First-principles data

CHGNet 0.3.0 (machine-learned potential) predicts that barium monoferrite (BaFe2S4) has a volume of 21 Å³ per atom.